## tetragonal BaNd2ZnO5 [I4/mcm]
DFT (r2SCAN) results
remark: without LO-TO splitting
highest-frequency Γ mode without LO–TO splitting: 649 1/cm